hexagonal Hg4N2ICl [#194] / r²SCAN / ΔEf 0.10 eV atom⁻¹
cubic Ti4CoIr3As4 [#215] / HSE06 / ΔEf -1.01 eV atom⁻¹
cubic Ni2InSn3 [#224] / HSE06 / ΔEf -0.23 eV atom⁻¹
orthorhombic YNi2Zn [#51] / PET-OMat-S (machine-learned potential) / ΔEf -0.44 eV atom⁻¹
Ti2GaC [R3m] / WC / ΔEf -0.80 eV atom⁻¹
tetragonal Rb2TeBr4I2 [#87] / r²SCAN / ΔEf -1.22 eV atom⁻¹
rhombohedral TiTaW2Mo4 [#166] / vdW-DF3-opt1 (remark: doubtful: it includes the strain energy of another functional's geometry) / ΔEf -0.15 eV atom⁻¹
triclinic CsHg2TlTe3Se [#1] / r²SCAN / ΔEf -0.46 eV atom⁻¹